Hf<sub>2</sub>TaZn<sub>6</sub> in P6/mmm, No. 191; DFT (r2SCAN); per-atom electron population of the occupied Hf(5d) states 3.7; hafnium 5d band centre (filled states only, Fermi level at zero) -2.07 eV; per-atom electron population of the occupied Ta(5d) states 4.6; tantalum 5d band centre (filled states only, Fermi level at zero) -1.95 eV; per-atom electron population of the occupied Zn(3d) states 9.9; zinc 3d band centre (filled states only, Fermi level at zero) -7.37 eV
C<sub>10</sub>H<sub>17</sub>ON in P1, No. 1; r²SCAN+rVV10; per-atom electron population of the occupied N(2p) states 3.6; occupied N 2p band centre relative to the VBM -2.90 eV